First-principles data

When mobile electrons in ZnVO3F (P21/m) is calculated with HSE06+SOC, the S at carrier concentration 1e+18 cm⁻³ and T = 300 K is -696 μV K⁻¹, the S at carrier concentration 1e+19 cm⁻³ and T = 300 K is -498 μV K⁻¹, the S at carrier concentration 1e+20 cm⁻³ and T = 300 K is -303 μV K⁻¹ and the S at carrier concentration 1e+21 cm⁻³ and T = 300 K is -134 μV K⁻¹.
We ran HSE06+SOC on hole carriers in Ba2SrMoO6 (I4/m) and found that its S at carrier concentration 1e+18 cm⁻³ and T = 300 K is 801 μV K⁻¹, its S at carrier concentration 1e+19 cm⁻³ and T = 300 K is 603 μV K⁻¹, its S at carrier concentration 1e+20 cm⁻³ and T = 300 K is 404 μV K⁻¹ and its S at carrier concentration 1e+21 cm⁻³ and T = 300 K is 205 μV K⁻¹.